First-principles data

| compound | space group | system | functional | net unpaired spin inside the atomic Voronoi polyhedron [electrons] |
|---|---|---|---|---|
| monoclinic HfO2 | P2_1/c | Lu at the Hf position paired with F at the O position, charge -1, spin 1/2, on the O site with 3 Hf at a mean 2.08 Å, about C1 symmetry, nucleus: Hf with 7 O at 2.04 to 2.24 Å, 3.53 Å from the atom with the most spin | PBEsol on HSE06 geometries | 0.015 |